Computed values

1. (111)B-oriented GaAs with a clean 2×2 surface, neutral Be atom on Ga's site, 1.66 nm² cell: RPBE//r2SCAN+rVV10 (remark: r2SCAN+rVV10 missed its lab check) total-energy difference E_2nd layer − E_6th layer -0.02 eV, ΔE(6→4), negative when favorable 0.05 eV
2. clean (110) face of GaAs, neutral O atom on As's site, 1.35 nm² cell: HSE06-D3(BJ)//r2SCAN+rVV10 (remark: r2SCAN+rVV10 missed its lab check; includes a rearrangement of the surface; the dopant has lost some of that site's bonds) total-energy difference E_2nd layer − E_6th layer -0.65 eV
3. clean (110) face of AlAs, neutral Si atom on As's site, 1.36 nm² cell: RPBE//r2SCAN+rVV10 (remark: r2SCAN+rVV10 missed its lab check; includes a rearrangement of the surface) total-energy difference E_2nd layer − E_6th layer -0.11 eV